Computed values

compound  system  method  remark  E_t − E_v (+1/-1), a-Hf0.5Zr0.5O2 [eV]  (+1/-1) charge transition level below the CBM of amorphous Hf0.5Zr0.5O2 [eV]  E_t − E_v (+1/-1), a-SiO2 [eV]  (+1/-1) charge transition level below the CBM of amorphous SiO2 [eV]
interstitial H atom in the vicinity of the a-Hf0.5Zr0.5O2/a-SiO2 interface  host a-SiO2, depth from interface 1: 1.3 Å, bonded neighbors: 1 O at q = +1, 1 Si at q = -1  HSE06  one site in one model; its depth differs with its charge; this method missed its lab check  3.75  1.56  4.52  2.95